Within DD-PBE0 on HSE06 geometries, F on O's site next to Sc on Hf's site in HfZrO4 [Pc] (polar orthorhombic phase, Hf and Zr in alternate (001) planes, charge +1, spin 1/2, on the O site with 2 Hf and 1 Zr at a mean 2.11 Å, about C1 symmetry, nucleus: Sc with 6 O at 2.07 to 2.25 Å and 1 F at 2.15 Å, part of the defect, 2.25 Å from the atom with the most spin) (remark: not checked against measurements; a lower, rearranged state exists) is found to have a quadrupole coupling eQVzz/h of ⁴⁵Sc of 17.1 MHz.